Q: What does r²SCAN give for Ta₂₄W₇Fe (Fmmm)?
A: The density is 17.07 g/cm³, the energy above competing phases is 16 meV/atom, the cohesive energy is 7.90 eV/atom and the states at Fermi level is 0.86 per eV per atom.